DFT-r2SCAN run on Ge3SeTe2 in #156, (11-20) facet, 6.1 Å film finished: electron affinity χ = 4.31 eV
DFT-r2SCAN run on perovskite YVO3 in #62, As on the O site (4-fold site), 1 in 24 finished: a-axis lattice constant = 5.587 Å, unit-cell edge length b = 7.796 Å, c-axis length = 5.343 Å, mean distance between the dopant and its 4 nearest neighbours = 2.470 Å, volume change per atom = 3.673 %
DFT-HSE06 run on HfN in #194, neutral vacant Hf site, 36-atom cell finished: average DOS within approximately ±0.4 eV of the Fermi level = 0.190 states/eV per atom
DFT-HSE06 run on CaPdNi3B in #191, neutral Ca-on-Ni antisite defect, 36-atom cell, from the pure elements (remark: doubtful: it includes the strain energy of another functional's geometry) finished: E_f = 2.29 eV